Computed values

When Ba3PI2 (space group C2/m) is calculated with r2SCAN+rVV10, the ΔHf is -1.7 eV atom⁻¹. We ran r²SCAN on Sc₄Os₇Ge₆ (space group Im3̄m, No. 229) and found that its ΔHf is -0.5 eV atom⁻¹. We ran r²SCAN on MgGa₂ (space group Pbam, No. 55) and found that its ΔHf is -0.1 eV atom⁻¹. As measured, MgGa2 (phase not stated) has a formation enthalpy of -27.72 kJ/mol, or -0.09575 eV/atom (derived from measured fusion and liquid mixing enthalpies, fusion and mixing calorimetry). We ran r²SCAN on KH4Cl5 (space group I41/a) and found that its ΔHf is -0.9 eV atom⁻¹. When Cu5Ge2 (space group R-3m) is calculated with r²SCAN, the ΔHf is 0.1 eV atom⁻¹. We ran r²SCAN on NiPt₂Zn₃ (space group P4/mmm, No. 123) and found that its ΔHf is -0.5 eV atom⁻¹. When BaCr₄S₇ (space group P2₁/c, No. 14) is calculated with r²SCAN, the ΔHf is -1.3 eV atom⁻¹. We ran r²SCAN on KLi₂VO₄ (space group I4̄2m, No. 121) and found that its ΔHf is -2.5 eV atom⁻¹.